NiSi, (001)-cut slab, about 11 Å thick; LDA; mean density of states in a window of roughly ±0.2 eV centred on EF 0.393 states/eV per atom